First-principles data

Lu<sub>4</sub>Te<sub>3</sub>S<sub>3</sub> (space group No. 6) was studied in PET-MAD-S 1.6 (machine-learned potential) (remark: doubtful: the cell and its end members may not have kept one structure), where its mixing energy relative to Lu<sub>2</sub>Te<sub>3</sub> and Lu<sub>2</sub>S<sub>3</sub> in the P21/m structure equals 26.41 meV atom⁻¹.